Calculated properties

Crystal; Case; Theory; Remark; Binding energy Eb of the copper 2p3/2 level with respect to the Fermi energy after calibration to one experimental line [eV]; XPS chemical shift of Cu 2p3/2 from the substrate component [eV]
clean Cu(111); "surface Cu atom (bonded to 9 Cu, and to O of the adsorbate; 0.1 Å above the adsorbate-free surface's top heavy atom) beside intact adsorbed MeSO3H, adsorbate coverage of 1.14 per nm²"; RPBE ΔSCF on r²SCAN+rVV10 geometries; its lab check passed, but had no case like this; 932.42; -0.39